formula  symmetry  system  functional  remark  result
lanthanum iridium nickel germanide La<sub>2</sub>Ir<sub>4</sub>NiGe<sub>3</sub>  P-4m2  point defect Pt<sub>Ir</sub> (site 2 of 3), 1/12 substitution  PET-OMAD-S (machine-learned potential)  -  substitution energy -0.30 eV
YAsO  Imm2  (100) surface, 7.8 Å film  SevenNet-l3i5 (machine-learned potential)  -  γ<sub>surf</sub> 0.82 J/m2
Sc<sub>5</sub>Sb<sub>4</sub>Se  Immm  -  PET-OMat-S (machine-learned potential)  -  volume per atom 24.6 Å3/atom
alpha-magnesium sesquicarbide  -  point defect Au<sub>Mg</sub>, 1/12 substitution  DFT (r2SCAN)  -  a 5.315 Å; unit-cell edge length b 6.505 Å; unit-cell parameter c 3.646 Å; average nearest-neighbor distance at the 5-coordinate dopant site 2.387 Å; change in average atomic volume 1.042 %
Ba6GaSb2  P31m  neutral Sb vacancy, 27-atom cell  hybrid DFT (HSE06)  -  density of states within about 0.4 eV of the Fermi energy 0.865 states/eV per atom
Ba<sub>2</sub>YB<sub>2</sub>O<sub>6</sub>Cl  P2<sub>1</sub>/m  -  DFT (r2SCAN)  -  theoretical maximum gap around the Fermi energy 4.762 eV; theoretical energy gap between occupied and unoccupied states 4.762 eV
ZrMoS4  P-3m1  -  DFT (r2SCAN)  -  density of states within about 0.4 eV of the Fermi energy 0.227 states/eV per atom
magnesium scandium selenide Mg<sub>4</sub>ScSe<sub>5</sub>  I4/mmm  (100) face, 3.8 Å thin film  PET-MAD-S 1.6 (machine-learned potential)  -  γ<sub>surf</sub> 0.66 J/m2
bismuth indium telluride Bi<sub>3</sub>InTe<sub>6</sub>  Cmc2<sub>1</sub>  (110) face, 9.6 Å thin film  PBEsol+D3(BJ)  doubtful: it includes the strain energy of another functional's geometry  γ<sub>surf</sub> 0.33 J/m2
LiW15  R-3m  far pair  r2SCAN+SOC  doubtful: it includes the strain energy of another functional's geometry  pair interaction energy E<sub>int</sub> (negative values indicate attraction) 0.107 eV
AuInSb  P3m1  -  PET-OMAD-S (machine-learned potential)  without LO-TO splitting  highest optical phonon frequency at Γ 125 cm⁻¹
Pt-Ag compound Pt<sub>4</sub>Ag  C2/m  (001) face, 6.0 Å thin film  TASK  -  density of states within about 0.2 eV of the Fermi energy 1.283 states/eV per atom